DFT results

1. tetragonal SnFeLa$_{3}$ (space group P4mm): N12 (remark: without LO-TO splitting) top zone-centre optical mode 138 1/cm
2. cubic AlAuScLi (space group F$\bar{4}$3m): r2SCAN (remark: without LO-TO splitting) top zone-centre optical mode 378 1/cm